Simulation summary

We ran PET-MAD-S 1.6 (machine-learned potential) on orthorhombic SnGeSi4 in Imm2, no. 44 and found that its atomic volume is 22.6 A^3/atom. We ran PBEsol on hexagonal ordered Zr0.5Ti0.5N in P-6m2, no. 187 and found that its atomic volume is 10.7 A^3/atom. When tetragonal ZrCuSiAs in P4/nmm, no. 129 is calculated with PET-OMat-S (machine-learned potential), the atomic volume is 16.3 A^3/atom. We ran PBEsol on hexagonal TaSiC2 in P63mc, no. 186 and found that its atomic volume is 12.2 A^3/atom. We ran PBEsol on tetragonal Na2ClF in P4/mmm, no. 123 and found that its atomic volume is 17.9 A^3/atom. We ran PET-OMat-S (machine-learned potential) on 3C-GeC and found that its atomic volume is 12.2 A^3/atom. We ran EAM (force field) on tetragonal Ni4FePt3 in I4/mmm, no. 139 and found that its atomic volume is 12.0 A^3/atom. We ran PBEsol on rhombohedral Cs3RbLi2In2Cl12 in R3m, no. 160 and found that its atomic volume is 27.1 A^3/atom.